Simulation summary

At the HISS level, interstitial Ga near the interface of amorphous Al2O3 on amorphous InGa3Zn2O8 (5.2 Å into the amorphous Al2O3 from interface 2, bonded to 4 O at charge +3, bonded to 1 O at charge +1) (remark: one site in one model; shallow levels aren't counted) shows a stable charge across the gap of amorphous InGa3Zn2O8 of 3 e.
According to DFT-r2SCAN, Sn_Ga-H complex near the a-HfO2/a-InGa3Zn2O8 interface (1.2 angstroms inside the InGa3Zn2O8 (amorphous) from interface 1) (remark: one site in one model; shallow levels aren't counted; includes a wider rearrangement of the stack) has a stable charge across the gap of amorphous InGa3Zn2O8 of 2 e.